HSE06 gives BeZn4SeTe4 [Imm2, orthorhombic] a computed band gap of 2.36 eV.
HSE06 gives BeMn2O3 [Imm2, orthorhombic] (remark: not the ground state) a computed band gap of 1.70 eV.
PBEsol predicts that CaWO4 [I41/a] (+2% uniaxial strain along [001], other dimensions held) has a computed band gap of 4.11 eV.
r2SCAN+D3(BJ) predicts that Au3SF2 [Immm, orthorhombic] (ε_[100] = +1.6%, uniaxial) has a computed band gap of 0.00 eV.